- CuAu-ordered GaAlAs2 (P-4m2), Gd on Ga's site, an ordered alloy: HSE06 distance from the Gd atom to its nearest neighbour, As (charge 0) 2.75 Å, displacement of the Gd atom from the lattice site (charge 0) 0.06 Å